Relaxed structures from a DFT study of these cases:
- an N dangling bond (backed by two Si and one Ga) with O in place of the N near the interface of Si3N4 on the polar faces of GaN
- an N dangling bond (backed by two Si and one Ga) near the interface of Si3N4 on the polar faces of GaN

They can include metastable forms and reference structures, such as a clean host or a free molecule. Learned potentials proposed many of the starting structures, and made any amorphous part.

A periodic cell (Ga75H20N145OSi50, charge +1, net moment 1 μB), relaxed in r2SCAN:
291
Lattice="11.4786 0 0 -0.4415 11.4701 0 -0.2932 -0.2245 23.9293" pbc="T T T"
H 7.242 10.297 0.025
N 10.163 1.234 0.445
N 0.036 6.632 0.547
N 9.187 4.407 0.691
N 6.995 1.967 0.797
N 3.842 2.716 0.845
N 0.765 3.568 0.84
N 6.134 4.983 0.772
N 2.17 8.858 0.831
N 10.541 9.636 0.783
N 4.304 11.094 0.784
N 1.688 0.435 0.85
N 3.059 5.777 0.88
N 8.306 7.356 0.93
N 5.267 8.08 0.896
N 7.418 10.404 1.013
Ga 8.739 2.5 1.255
Ga 9.234 10.972 1.316
Ga 0.402 1.682 1.363
Ga 5.696 3.172 1.416
Ga 10.953 4.876 1.424
Ga 4.759 6.265 1.421
Ga 1.783 7.034 1.371
Ga 10.135 7.842 1.35
Ga 0.842 10.181 1.386
Ga 6.533 0.275 1.451
Ga 3.378 0.903 1.461
Ga 2.584 4.081 1.473
Ga 7.849 5.562 1.467
Ga 3.92 9.34 1.494
Ga 7.001 8.615 1.562
N 0.357 1.74 3.338
N 8.797 2.503 3.272
N 10.97 4.831 3.343
N 10.108 7.844 3.312
N 9.221 10.936 3.296
N 6.535 0.195 3.404
N 3.475 0.946 3.409
N 5.656 3.258 3.375
N 2.572 4 3.413
N 7.876 5.548 3.386
N 4.815 6.314 3.389
N 1.695 7.087 3.354
N 3.911 9.362 3.413
N 0.817 10.121 3.36
N 7.003 8.611 3.466
Ga 1.682 0.448 3.989
Ga 10.092 1.233 3.99
Ga 7.014 1.994 3.963
Ga 3.903 2.732 4.032
Ga 0.804 3.507 4
Ga 9.213 4.265 3.983
Ga 6.103 5.027 4.024
Ga 3.025 5.805 3.987
Ga -0.051 6.6 4.018
Ga 8.353 7.334 4.018
Ga 2.124 8.86 4.022
Ga 10.531 9.645 3.974
Ga 7.458 10.425 4.007
Ga 5.23 8.082 4.06
Ga 4.346 11.154 4.057
N 7.008 1.982 5.937
N 9.217 4.27 5.936
N 10.528 9.642 5.935
N 1.688 0.451 5.962
N 10.094 1.217 5.955
N 3.902 2.737 5.985
N 0.811 3.505 5.956
N 6.115 5.027 5.969
N 3.022 5.798 5.953
N -0.065 6.578 5.966
N 8.344 7.34 5.96
N 5.227 8.09 5.995
N 2.131 8.868 5.972
N 7.454 10.409 5.96
N 4.344 11.153 6.002
Ga 6.56 0.201 6.598
Ga 3.446 0.956 6.62
Ga 0.379 1.726 6.62
Ga 8.767 2.487 6.582
Ga 5.674 3.237 6.592
Ga 2.576 4.018 6.601
Ga 10.981 4.784 6.59
Ga 7.887 5.549 6.56
Ga 4.783 6.295 6.599
Ga 1.713 7.079 6.595
Ga 10.104 7.873 6.599
Ga 7.004 8.62 6.577
Ga 3.895 9.365 6.613
Ga 0.808 10.143 6.615
Ga 9.216 10.905 6.608
N 8.765 2.49 8.537
N 10.994 4.783 8.546
N 7.883 5.559 8.501
N 1.72 7.076 8.542
N 6.995 8.62 8.525
N 6.547 0.185 8.564
N 3.445 0.954 8.579
N 0.388 1.721 8.594
N 5.667 3.229 8.555
N 2.577 4.009 8.568
N 4.785 6.28 8.553
N 10.11 7.896 8.551
N 3.892 9.348 8.556
N 0.815 10.135 8.587
N 9.212 10.901 8.572
Ga 9.207 4.294 9.125
Ga 6.133 5.018 9.139
Ga -0.054 6.593 9.138
Ga 8.336 7.349 9.118
Ga 5.234 8.074 9.141
Ga 10.089 1.218 9.193
Ga 7.005 1.965 9.169
Ga 3.891 2.733 9.204
Ga 0.829 3.504 9.24
Ga 3.013 5.789 9.202
Ga 2.132 8.85 9.218
Ga 7.443 10.389 9.19
Ga 4.318 11.13 9.181
Ga 1.7 0.429 9.272
Ga 10.544 9.671 9.278
N 9.2 4.334 11.05
N 8.344 7.37 11.035
N 10.065 1.234 11.136
N 6.149 4.983 11.109
N -0.059 6.626 11.06
N 5.243 8.025 11.083
N 4.278 11.078 11.121
N 1.703 0.41 11.242
N 7.009 1.951 11.154
N 3.901 2.734 11.186
N 3.008 5.782 11.166
N 2.143 8.818 11.18
N 7.423 10.389 11.167
N 0.832 3.516 11.25
N 10.549 9.732 11.315
Ga 5.686 3.208 11.647
Ga 6.471 0.152 11.718
Ga 8.79 2.561 11.703
Ga 10.959 4.86 11.656
Ga 7.885 5.618 11.719
Ga 4.8 6.235 11.71
Ga 10.09 7.89 11.728
Ga 6.997 8.577 11.701
Ga 3.928 9.264 11.744
Ga 1.67 7.042 11.815
Ga 3.466 0.925 11.882
Ga 0.352 1.692 11.853
Ga 2.609 4.026 11.904
Ga 9.127 10.993 11.865
Ga 0.921 10.093 11.997
H 3.563 1.043 13.442
H 0.231 1.517 13.396
N 8.989 2.945 13.545
N 6.123 0.103 13.558
N 10.779 5.202 13.586
N 8.078 5.777 13.635
N 5.033 6.033 13.617
N 10 7.82 13.628
N 6.975 8.261 13.59
N 1.414 7.084 13.749
N 4.06 8.632 13.741
N 2.997 4.242 13.84
N 9.033 0.002 13.94
O 5.45 3.04 13.974
H -0.033 4.535 14
N 1.558 9.78 13.961
Si 9.134 4.564 14.086
Si 8.404 7.418 14.15
H 4.273 9.563 14.135
Si 5.503 7.572 14.2
Si -0.226 6.828 14.267
Si 4.641 4.574 14.401
H 0.463 2.681 14.452
Si 2.384 8.313 14.489
H 9.327 10.968 14.49
Si 5.701 1.421 14.619
Si 6.97 11.203 14.625
Si 8.87 1.728 14.714
N 0.55 3.426 15.151
Si 0.899 10.586 15.25
N 7.306 1.402 15.329
Si 2.144 3.953 15.317
N 1.54 0.798 15.498
N 10.678 10.65 15.678
N 9.201 4.326 15.755
N 4.688 0.533 15.9
N 10.124 1.844 15.916
N 3.32 2.793 15.894
N 5.699 7.643 15.908
N 8.471 7.866 15.854
N 6.58 10.181 15.912
N -0.385 6.794 16.017
N 4.758 4.815 16.114
Si 10.614 3.472 16.184
N 2.811 8.034 16.177
Si -0.086 0.805 16.285
Si 3.037 1.18 16.257
H 9.022 5.112 16.366
N 1.967 5.291 16.415
Si 7.04 8.595 16.437
Si 9.804 7.589 16.902
Si 4.385 7.942 16.904
N 1.291 10.023 16.892
Si 5.281 10.889 16.915
Si 4.568 3.351 17.027
H 6.463 2.095 17.104
Si 3.47 5.41 17.215
Si 0.498 5.773 17.168
Si -0.359 10.197 17.301
N 4.246 9.601 17.507
N 11.089 4.22 17.618
Si 2.513 9.171 17.607
N 5.716 2.37 17.748
H 6.82 6.041 17.839
N 2.61 1.363 17.912
N 10.303 8.918 17.942
N -0.122 0.318 18.008
N 9.403 6.436 18.094
N 4.09 6.707 18.107
N 7.085 8.774 18.149
N 6.862 0.126 18.175
N 3.496 4.006 18.202
H 2.002 0.642 18.279
H 8.757 2.141 18.649
N 0.608 6.76 18.598
Si 7.932 5.989 18.8
Si 2.675 2.726 18.949
Si 7.379 10.363 18.884
N 9.659 2.208 19.114
Si 10.072 3.889 19.059
Si 5.927 1.268 19.176
N 8.364 4.424 19.343
N 2.12 8.853 19.337
Si 10.374 0.687 19.423
Si 10.57 6.517 19.383
N 8.988 10.677 19.5
Si 10.116 9.299 19.648
Si 6.511 8.129 19.722
Si 4.29 6.283 19.839
N 4.987 -0.068 19.958
N 1.306 3.028 19.969
Si 1.612 7.273 19.951
N 3.831 2.298 20.115
N 10.939 4.981 20.081
N 5.433 4.898 20.165
N 7.504 6.862 20.249
N 2.575 5.863 20.27
N 9.903 7.776 20.325
N 4.903 7.928 20.278
N 6.65 9.757 20.321
N 6.414 2.471 20.386
Si 7.128 4.035 20.448
N 2.15 0.326 20.497
Si 1.133 4.656 20.621
N -0.018 9.891 20.596
Si 1.726 10.069 20.582
Si 3.783 0.738 20.8
Si 4.907 3.366 20.768
Si 4.789 9.737 20.813
N 10.995 0.937 21.138
Si 1.135 1.596 21.061
H -0.38 10.701 21.117
Si 8.699 7.374 21.479
H 0.173 8.235 21.528
N 0.712 7.369 21.566
N 3.142 9.883 21.677
Si 7.267 10.098 21.924
N 8.368 0.289 22.147
N 7.368 4.307 22.182
N 0.784 4.831 22.328
N 8.209 8.748 22.327
N 4.519 3.639 22.421
N 9.553 6.028 22.366
N 5.535 10.149 22.409
H 7.568 0.827 22.504
N 4.082 0.942 22.475
Si 9.807 1.261 22.506
N 1.68 2.3 22.542
N 10.127 3.037 22.522
H 5.496 6.12 22.569
Si -0.157 6.239 22.657
Si 8.975 4.399 22.846
Si 0.384 3.353 23.048
Si 5.791 4.724 22.954
Si 4.056 10.83 22.966
Si 3.432 2.406 23.055
H 1.935 8.63 23.738
H 10.175 9.395 23.691
H 7.956 7.282 23.849
H 5.013 7.907 23.805

A periodic cell (Ga75H20N145OSi50, charge +2), relaxed in r2SCAN:
291
Lattice="11.4786 0 0 -0.4415 11.4701 0 -0.2932 -0.2245 23.9293" pbc="T T T"
H 7.238 10.299 0.022
N 10.162 1.233 0.443
N 0.034 6.633 0.544
N 9.185 4.406 0.689
N 6.992 1.968 0.797
N 3.842 2.717 0.842
N 0.761 3.57 0.84
N 6.132 4.983 0.767
N 2.17 8.86 0.825
N 10.539 9.638 0.777
N 4.303 11.095 0.783
N 1.686 0.445 0.89
N 3.054 5.777 0.909
N 8.303 7.356 0.926
N 5.265 8.082 0.89
N 7.417 10.405 1.009
Ga 8.737 2.502 1.259
Ga 9.23 10.972 1.319
Ga 0.382 1.696 1.374
Ga 5.697 3.176 1.418
Ga 10.947 4.879 1.427
Ga 4.772 6.27 1.421
Ga 1.768 7.045 1.378
Ga 10.129 7.844 1.351
Ga 0.836 10.17 1.387
Ga 6.535 0.274 1.455
Ga 3.395 0.908 1.469
Ga 2.576 4.066 1.478
Ga 7.849 5.563 1.467
Ga 3.92 9.34 1.495
Ga 7 8.617 1.562
N 0.356 1.742 3.339
N 8.796 2.504 3.269
N 10.968 4.833 3.342
N 10.107 7.847 3.309
N 9.22 10.938 3.294
N 6.534 0.198 3.402
N 3.473 0.948 3.409
N 5.655 3.259 3.372
N 2.571 4.005 3.411
N 7.874 5.55 3.383
N 4.811 6.316 3.382
N 1.694 7.089 3.35
N 3.91 9.364 3.41
N 0.816 10.126 3.353
N 7.002 8.612 3.463
Ga 1.681 0.451 3.997
Ga 10.087 1.234 3.995
Ga 7.014 1.995 3.968
Ga 3.904 2.735 4.036
Ga 0.8 3.511 4.005
Ga 9.21 4.267 3.986
Ga 6.104 5.029 4.025
Ga 3.024 5.808 3.995
Ga -0.055 6.602 4.02
Ga 8.351 7.336 4.02
Ga 2.125 8.864 4.024
Ga 10.528 9.647 3.975
Ga 7.457 10.426 4.01
Ga 5.23 8.086 4.061
Ga 4.348 11.155 4.061
N 7.007 1.985 5.936
N 9.216 4.272 5.934
N 10.528 9.645 5.932
N 1.687 0.454 5.962
N 10.093 1.22 5.954
N 3.901 2.74 5.983
N 0.811 3.508 5.955
N 6.113 5.03 5.965
N 3.021 5.802 5.952
N -0.065 6.58 5.963
N 8.344 7.343 5.958
N 5.226 8.092 5.992
N 2.13 8.872 5.968
N 7.454 10.412 5.959
N 4.343 11.156 6
Ga 6.56 0.204 6.601
Ga 3.446 0.959 6.623
Ga 0.378 1.729 6.624
Ga 8.766 2.49 6.585
Ga 5.674 3.241 6.595
Ga 2.576 4.021 6.605
Ga 10.98 4.787 6.593
Ga 7.887 5.552 6.561
Ga 4.783 6.298 6.602
Ga 1.712 7.083 6.597
Ga 10.103 7.876 6.601
Ga 7.004 8.623 6.579
Ga 3.894 9.367 6.614
Ga 0.807 10.146 6.619
Ga 9.215 10.908 6.61
N 8.764 2.493 8.537
N 10.995 4.786 8.545
N 7.883 5.562 8.5
N 1.72 7.08 8.54
N 6.996 8.623 8.524
N 6.547 0.188 8.564
N 3.445 0.959 8.579
N 0.389 1.725 8.594
N 5.667 3.232 8.553
N 2.578 4.013 8.566
N 4.787 6.284 8.551
N 10.11 7.899 8.55
N 3.893 9.351 8.555
N 0.816 10.139 8.587
N 9.213 10.905 8.571
Ga 9.208 4.297 9.126
Ga 6.133 5.02 9.14
Ga -0.054 6.596 9.137
Ga 8.336 7.352 9.118
Ga 5.235 8.078 9.141
Ga 10.09 1.222 9.194
Ga 7.005 1.969 9.171
Ga 3.891 2.738 9.209
Ga 0.831 3.507 9.243
Ga 3.014 5.794 9.202
Ga 2.133 8.854 9.218
Ga 7.443 10.393 9.19
Ga 4.318 11.134 9.181
Ga 1.701 0.434 9.273
Ga 10.544 9.674 9.278
N 8.345 7.373 11.036
N 10.067 1.238 11.136
N 9.202 4.337 11.051
N 6.151 4.984 11.107
N -0.057 6.629 11.06
N 5.246 8.029 11.083
N 4.277 11.083 11.121
N 1.705 0.415 11.242
N 7.009 1.954 11.155
N 3.9 2.74 11.187
N 3.011 5.789 11.161
N 2.144 8.822 11.18
N 7.424 10.392 11.166
N 0.835 3.521 11.25
N 10.55 9.735 11.315
Ga 6.471 0.155 11.716
Ga 8.79 2.563 11.703
Ga 5.685 3.21 11.654
Ga 10.962 4.862 11.653
Ga 7.885 5.62 11.712
Ga 4.802 6.237 11.707
Ga 10.092 7.893 11.723
Ga 6.999 8.582 11.7
Ga 3.93 9.268 11.739
Ga 1.674 7.044 11.809
Ga 3.467 0.933 11.883
Ga 0.354 1.698 11.854
Ga 2.61 4.037 11.918
Ga 9.128 10.997 11.861
Ga 0.922 10.099 11.989
H 3.573 1.046 13.445
H 0.231 1.516 13.397
N 8.989 2.947 13.546
N 6.119 0.103 13.557
N 10.785 5.202 13.586
N 8.085 5.782 13.633
N 5.054 6.031 13.614
N 10.001 7.815 13.627
N 6.977 8.267 13.593
N 1.413 7.094 13.746
N 4.063 8.631 13.742
N 2.989 4.267 13.83
N 9.029 0.004 13.941
O 5.449 3.04 13.964
H -0.026 4.533 13.998
N 1.56 9.782 13.961
Si 9.141 4.564 14.086
H 4.277 9.563 14.132
Si 8.403 7.423 14.151
Si 5.508 7.572 14.198
Si -0.221 6.825 14.267
Si 4.624 4.573 14.39
H 0.461 2.677 14.453
Si 2.388 8.316 14.481
H 9.323 10.969 14.487
Si 5.692 1.425 14.613
Si 6.967 11.204 14.623
Si 8.866 1.729 14.714
N 0.555 3.419 15.154
Si 0.897 10.584 15.25
N 7.299 1.403 15.327
Si 2.158 3.941 15.298
N 1.538 0.794 15.505
N 10.675 10.646 15.679
N 9.207 4.329 15.755
N 4.688 0.525 15.904
N 10.119 1.842 15.92
N 3.33 2.779 15.895
N 5.702 7.64 15.909
N 8.474 7.865 15.856
N 6.58 10.18 15.912
N -0.381 6.792 16.02
N 4.753 4.811 16.11
Si 10.618 3.468 16.182
N 2.815 8.033 16.176
Si -0.09 0.803 16.284
Si 3.035 1.178 16.261
H 9.027 5.115 16.365
N 1.97 5.28 16.415
Si 7.042 8.595 16.435
Si 9.807 7.585 16.901
Si 4.388 7.932 16.904
N 1.289 10.017 16.893
Si 5.282 10.887 16.91
Si 4.56 3.342 17.017
H 6.461 2.09 17.105
Si 3.472 5.402 17.212
Si 0.502 5.764 17.163
Si -0.361 10.194 17.299
N 4.243 9.596 17.505
N 11.088 4.216 17.622
Si 2.511 9.167 17.606
N 5.706 2.357 17.747
H 6.82 6.037 17.84
N 2.605 1.351 17.919
N 10.305 8.914 17.945
N -0.125 0.313 18.009
N 9.407 6.436 18.099
N 4.088 6.702 18.107
N 7.085 8.771 18.149
N 6.859 0.119 18.176
N 3.502 4.005 18.211
H 1.992 0.634 18.285
H 8.765 2.136 18.636
N 0.612 6.752 18.6
Si 7.936 5.984 18.798
Si 2.676 2.721 18.946
Si 7.379 10.36 18.883
N 9.657 2.203 19.121
Si 10.073 3.883 19.059
Si 5.923 1.26 19.172
N 8.37 4.423 19.347
N 2.121 8.848 19.338
Si 10.373 0.683 19.422
Si 10.575 6.514 19.383
N 8.986 10.673 19.503
Si 10.115 9.3 19.644
Si 6.513 8.129 19.718
Si 4.293 6.279 19.834
Si 1.617 7.268 19.948
N 4.987 -0.077 19.96
N 1.313 3.023 19.978
N 3.834 2.29 20.112
N 10.95 4.977 20.082
N 5.439 4.897 20.165
N 7.512 6.864 20.249
N 2.579 5.86 20.276
N 9.901 7.774 20.328
N 4.906 7.923 20.277
N 6.651 9.753 20.322
N 6.411 2.469 20.378
Si 7.132 4.031 20.447
N 2.149 0.318 20.501
Si 1.145 4.653 20.623
N -0.02 9.882 20.602
Si 1.726 10.062 20.583
Si 3.782 0.732 20.799
Si 4.904 3.365 20.762
Si 4.79 9.729 20.814
N 10.994 0.93 21.14
Si 1.132 1.588 21.061
H -0.384 10.69 21.126
Si 8.697 7.37 21.486
H 0.175 8.236 21.529
N 0.702 7.363 21.559
N 3.141 9.875 21.68
Si 7.267 10.096 21.924
N 8.365 0.287 22.148
N 7.367 4.302 22.18
N 0.788 4.827 22.331
N 8.21 8.746 22.33
N 4.516 3.637 22.416
N 9.554 6.02 22.363
N 5.535 10.144 22.41
H 7.566 0.824 22.509
N 4.082 0.937 22.474
Si 9.805 1.257 22.505
N 10.126 3.034 22.519
N 1.675 2.286 22.55
H 5.493 6.118 22.563
Si -0.159 6.234 22.658
Si 8.972 4.393 22.846
Si 5.791 4.723 22.95
Si 0.379 3.347 23.048
Si 4.058 10.826 22.966
Si 3.435 2.401 23.053
H 1.936 8.63 23.732
H 10.169 9.394 23.686
H 7.95 7.285 23.845
H 5.014 7.912 23.799

A periodic cell (Ga75H20N145OSi50, charge +2), relaxed in r2SCAN:
291
Lattice="11.4786 0 0 -0.4415 11.4701 0 -0.2932 -0.2245 23.9293" pbc="T T T"
H 7.223 10.325 0.025
N 10.161 1.231 0.445
N 0.034 6.63 0.539
N 9.183 4.402 0.684
N 6.989 1.97 0.794
N 3.84 2.718 0.835
N 0.76 3.567 0.836
N 6.129 4.984 0.754
N 2.168 8.865 0.825
N 10.538 9.641 0.776
N 4.3 11.098 0.785
N 1.684 0.448 0.891
N 3.052 5.781 0.901
N 8.301 7.359 0.921
N 5.262 8.086 0.885
N 7.413 10.412 1.012
Ga 8.733 2.503 1.256
Ga 10.128 7.846 1.343
Ga 9.228 10.975 1.318
Ga 0.38 1.697 1.375
Ga 5.694 3.179 1.412
Ga 10.946 4.879 1.42
Ga 4.77 6.273 1.408
Ga 1.767 7.049 1.371
Ga 0.834 10.175 1.386
Ga 6.53 0.282 1.458
Ga 3.392 0.912 1.469
Ga 2.575 4.07 1.469
Ga 7.846 5.565 1.455
Ga 3.918 9.345 1.496
Ga 6.998 8.622 1.556
N 0.353 1.754 3.342
N 8.793 2.516 3.267
N 10.965 4.844 3.336
N 1.691 7.102 3.345
N 10.106 7.859 3.302
N 9.218 10.95 3.294
N 6.53 0.211 3.406
N 3.471 0.963 3.412
N 5.651 3.274 3.368
N 2.568 4.017 3.406
N 7.872 5.561 3.374
N 4.809 6.329 3.373
N 3.907 9.379 3.411
N 0.814 10.139 3.354
N 7 8.625 3.457
Ga 1.679 0.465 3.995
Ga 10.082 1.249 3.994
Ga 7.011 2.011 3.963
Ga 3.902 2.751 4.034
Ga 0.797 3.526 4
Ga 9.207 4.28 3.982
Ga 6.102 5.044 4.018
Ga 3.022 5.822 3.985
Ga -0.058 6.615 4.014
Ga 8.35 7.348 4.01
Ga 2.122 8.876 4.018
Ga 10.525 9.658 3.97
Ga 7.454 10.439 4.005
Ga 5.229 8.099 4.052
Ga 4.344 11.17 4.062
N 7.004 2.01 5.931
N 9.212 4.292 5.932
N 3.018 5.827 5.944
N 8.343 7.365 5.948
N 10.527 9.665 5.928
N 1.685 0.477 5.968
N 10.086 1.245 5.955
N 3.9 2.765 5.985
N 0.807 3.532 5.952
N 6.111 5.056 5.958
N -0.068 6.601 5.959
N 5.225 8.117 5.983
N 2.127 8.893 5.964
N 7.453 10.435 5.956
N 4.34 11.183 6.007
Ga 6.564 0.233 6.594
Ga 3.444 0.989 6.622
Ga 0.37 1.756 6.615
Ga 8.756 2.514 6.592
Ga 5.677 3.268 6.591
Ga 2.571 4.049 6.595
Ga 10.974 4.81 6.591
Ga 7.886 5.577 6.557
Ga 4.78 6.325 6.594
Ga 1.707 7.105 6.592
Ga 10.1 7.896 6.596
Ga 7.004 8.644 6.569
Ga 3.892 9.387 6.602
Ga 0.804 10.164 6.61
Ga 9.216 10.93 6.604
N 8.745 2.521 8.548
N 5.672 3.273 8.548
N 10.988 4.813 8.544
N 7.885 5.597 8.491
N 4.781 6.327 8.539
N 1.712 7.115 8.536
N 10.108 7.926 8.547
N 6.998 8.653 8.512
N 3.888 9.382 8.545
N 6.554 0.226 8.56
N 3.443 1 8.602
N 0.376 1.76 8.591
N 2.57 4.051 8.559
N 0.813 10.164 8.584
N 9.22 10.934 8.563
Ga 9.197 4.326 9.13
Ga 6.133 5.067 9.14
Ga -0.059 6.623 9.14
Ga 8.334 7.382 9.12
Ga 5.239 8.117 9.135
Ga 4.338 11.156 9.135
Ga 1.671 0.462 9.233
Ga 10.074 1.253 9.193
Ga 6.983 2.007 9.215
Ga 3.906 2.811 9.188
Ga 0.826 3.544 9.242
Ga 3.011 5.834 9.193
Ga 2.134 8.882 9.22
Ga 7.451 10.42 9.173
Ga 10.541 9.696 9.276
N 8.349 7.414 11.04
N 10.058 1.27 11.133
N 9.185 4.363 11.055
N 6.142 5.066 11.071
N 3.009 5.829 11.145
N -0.061 6.654 11.063
N 5.252 8.11 11.075
N 7.443 10.424 11.133
N 4.288 11.123 11.104
N 6.963 1.987 11.204
N 3.91 2.81 11.191
N 0.828 3.554 11.247
N 2.152 8.858 11.183
N 1.695 0.447 11.258
N 10.562 9.762 11.315
Ga 3.477 1.002 11.512
Ga 6.494 0.16 11.736
Ga 8.76 2.588 11.706
Ga 10.944 4.889 11.661
Ga 7.866 5.66 11.712
Ga 4.803 6.317 11.685
Ga 10.094 7.918 11.738
Ga 7.01 8.629 11.706
Ga 5.705 3.331 11.817
Ga 1.673 7.072 11.808
Ga 3.933 9.312 11.771
Ga 0.329 1.749 11.856
Ga 2.595 4.093 11.925
Ga 9.137 11.018 11.85
Ga 0.921 10.108 12.009
H 0.22 1.518 13.389
N 5.672 11.098 13.523
N 8.95 2.94 13.554
N 10.766 5.195 13.594
N 8.07 5.81 13.629
N 4.929 6.259 13.588
N 10.011 7.827 13.64
N 7.011 8.352 13.617
H 4.466 1.581 13.706
O 5.624 3.619 13.654
N 1.409 7.108 13.744
N 2.974 4.318 13.827
N 4.036 8.742 13.763
N 9.045 -0.049 13.916
H -0.052 4.519 14.004
N 1.548 9.796 13.96
Si 9.096 4.564 14.088
H 4.208 9.693 14.12
Si 8.41 7.434 14.16
Si 5.49 7.719 14.203
Si 4.652 4.746 14.299
Si -0.224 6.817 14.272
H 0.443 2.651 14.447
Si 5.502 0.908 14.544
Si 2.388 8.327 14.485
H 9.369 10.951 14.451
Si 7.006 10.989 14.574
Si 8.759 1.677 14.668
N 7.148 1.26 15.116
N 0.545 3.379 15.161
Si 2.167 3.9 15.287
Si 0.874 10.568 15.26
N 1.5 0.778 15.498
N 10.655 10.61 15.69
N 3.356 2.699 15.823
N 9.18 4.326 15.755
N 4.603 0.281 15.945
N 10.039 1.808 15.889
N 5.701 7.64 15.913
N 8.485 7.83 15.875
N -0.372 6.767 16.025
N 6.633 10.131 15.988
N 4.729 4.81 16.052
Si 10.578 3.432 16.161
N 2.816 8.023 16.177
Si -0.149 0.782 16.269
Si 3.005 1.118 16.276
H 9.032 5.116 16.368
N 1.966 5.23 16.42
Si 7.06 8.538 16.484
Si 4.587 3.306 16.916
Si 9.824 7.562 16.912
Si 4.384 7.882 16.92
N 1.293 10.007 16.902
H 6.411 1.952 17.007
Si 5.282 10.782 16.974
Si 3.482 5.354 17.194
Si 0.498 5.717 17.161
Si -0.361 10.181 17.311
N 11.063 4.174 17.608
Si 2.51 9.136 17.616
N 4.259 9.503 17.589
N 5.694 2.275 17.663
H 6.82 6.024 17.85
N 2.58 1.321 17.918
N -0.151 0.303 18.002
N 10.32 8.891 17.959
N 9.411 6.416 18.106
N 4.082 6.65 18.106
N 6.854 0.072 18.193
N 3.542 3.94 18.153
N 7.104 8.72 18.19
H 1.942 0.627 18.281
N 0.613 6.711 18.599
H 8.736 2.114 18.664
Si 7.938 5.967 18.804
Si 2.696 2.695 18.923
Si 7.384 10.322 18.904
Si 10.064 3.854 19.05
Si 5.904 1.243 19.147
N 9.638 2.178 19.129
N 8.368 4.403 19.34
N 2.104 8.818 19.345
Si 10.361 0.663 19.427
Si 10.577 6.483 19.388
N 8.988 10.644 19.518
Si 6.511 8.092 19.749
Si 10.119 9.275 19.657
Si 4.29 6.247 19.832
Si 1.616 7.235 19.945
N 4.982 -0.107 19.956
N 1.335 3.003 19.966
N 3.852 2.255 20.086
N 10.95 4.941 20.076
N 5.438 4.873 20.155
N 6.413 2.449 20.346
N 2.578 5.823 20.268
N 7.515 6.829 20.27
N 9.905 7.746 20.334
N 4.901 7.887 20.289
N 6.647 9.722 20.34
Si 7.132 4.007 20.436
N 2.147 0.294 20.5
Si 1.151 4.624 20.616
N -0.023 9.862 20.62
Si 1.722 10.038 20.59
Si 4.909 3.338 20.746
Si 3.781 0.707 20.793
Si 4.787 9.708 20.818
N 10.994 0.916 21.137
Si 1.135 1.571 21.052
H -0.386 10.674 21.137
Si 8.703 7.345 21.495
H 0.185 8.215 21.527
N 0.706 7.337 21.554
N 3.139 9.854 21.686
Si 7.267 10.073 21.936
N 8.368 0.265 22.154
N 7.366 4.276 22.172
N 0.789 4.807 22.325
N 8.213 8.722 22.337
N 4.516 3.617 22.4
N 9.559 5.997 22.362
N 5.532 10.125 22.419
H 7.567 0.805 22.508
N 4.079 0.923 22.468
Si 9.805 1.243 22.505
N 1.673 2.27 22.544
N 10.124 3.018 22.518
H 5.493 6.102 22.543
Si -0.155 6.215 22.655
Si 8.97 4.374 22.84
Si 5.789 4.708 22.934
Si 3.433 2.389 23.045
Si 0.378 3.331 23.044
Si 4.056 10.816 22.967
H 1.937 8.639 23.732
H 10.17 9.4 23.684
H 7.948 7.298 23.841
H 5.01 7.925 23.795
